Within hybrid DFT (HSE06), an Irᵢ center in α-aluminium oxide (charge -2, spin 1/2, about C1 symmetry, nucleus: Al with 5 O at 1.80 to 2.20 Å, 2.29 Å from the atom with the most spin) (remark: a lower, rearranged state exists; the isotropic part lacks core polarization) is found to have an a_iso(²⁷Al) of 29.2 MHz and a b(²⁷Al) = (A∥ − A_iso)/2 of 3.51 MHz.

Within r2SCAN on HSE06 geometries, a Cr_Al center in 2H-aluminium nitride (charge +2, spin 1/2, about Cs symmetry, nucleus: Al with 4 N at 1.87 to 1.98 Å, 3.12 Å from the atom with the most spin) (remark: the isotropic part lacks core polarization) is found to have an a_iso(²⁷Al) of 4.23 MHz and a b(²⁷Al) = (A∥ − A_iso)/2 of 0.53 MHz.